DFT results

According to r²SCAN, an In atom (bonded to 5 O; 3.98 Å from the defect) at an O vacancy with one H 3.9 Å away (charge -1; as H on metal; the missing O was bonded to 2 In and 1 Zn; the metals nearest to the vacant site are Ga at 1.1 Å, Zn at 1.8 Å, Zn at 2.0 Å, In at 3.3 Å and Zn at 3.4 Å) in amorphous In-Ga-Zn-O (In:Ga:Zn = 3:1:1) (remark: not checked against measurements; a learned potential made the glass; it may ionize in a larger cell; metals trap two of the electrons, and in HSE06 such forms are almost never as stable as charge +1; without the cell's charged background, about 0.2 eV higher per unit of positive charge; with the core hole its sign may differ) has an initial-state indium 1s core-electron binding energy minus its mean value in the film without defects of 0.34 eV and an initial-state In 1s core-level binding energy shift relative to the same atom in the defect-free structure of 0.02 eV.

According to r²SCAN, an In atom (bonded to 5 O; 3.99 Å from the defect) at an O vacancy holding two H (charge +2; as one H on metal and a hydroxyl; the missing O was bonded to 2 Ga and 1 Zn; nearest metals Ga at 1.8 Å, Ga at 1.9 Å, Zn at 2.6 Å, Ga at 2.9 Å and Ga at 3.7 Å) in amorphous In-Ga-Zn oxide (In:Ga:Zn = 1:4:1) (remark: not checked against measurements; a learned potential made the glass; without the cell's charged background, about 0.2 eV higher per unit of positive charge; with the core hole its sign may differ) has an initial-state indium 1s core-electron binding energy minus its mean value in the film without defects of -0.12 eV and an initial-state In 1s core-level binding energy shift relative to the same atom in the defect-free structure of 0.24 eV.

At the r²SCAN level, an In atom (neighbours O at 2.14, 2.15, 2.17, 2.21 and 2.21 Å; H at 1.87 Å; nearest metal Ga at 3.08 Å; 1.87 Å from the defect) at an O vacancy holding one H (charge +1; as H on metal; the missing O was bonded to 2 In and 1 Ga; nearest metals In at 1.9 Å, In at 2.1 Å, Ga at 2.7 Å, Ga at 3.1 Å and Ga at 3.4 Å) in amorphous In-Ga-Zn oxide (In:Ga:Zn = 3:2:1) (remark: not checked against measurements; a learned potential made the glass; without the cell's charged background, about 0.2 eV higher per unit of positive charge; with the core hole its sign may differ) shows an initial-state indium 1s core-electron binding energy minus its mean value in the film without defects of -0.01 eV and an initial-state In 1s core-level binding energy shift relative to the same atom in the defect-free structure of 0.27 eV.

According to r²SCAN, an In atom (with a share of the trapped electrons; neighbours O at 2.09, 2.14, 2.16 and 2.33 Å; nearest metal In at 2.95 Å; 2.38 Å from the defect) at an O vacancy holding one H (charge -1; as H on metal; the missing O was bonded to 3 In; nearest metals In at 1.8 Å, In at 2.1 Å, In at 2.4 Å, In at 3.4 Å and In at 3.6 Å) in amorphous InZnO_x (In/Zn = 5/1) (remark: not checked against measurements; a learned potential made the glass; it may ionize in a larger cell; metals trap two of the electrons, and in HSE06 such forms are almost never as stable as charge +1; without the cell's charged background, about 0.2 eV higher per unit of positive charge; with the core hole its sign may differ) has an initial-state indium 1s core-electron binding energy minus its mean value in the film without defects of 0.51 eV and an initial-state In 1s core-level binding energy shift relative to the same atom in the defect-free structure of 0.65 eV.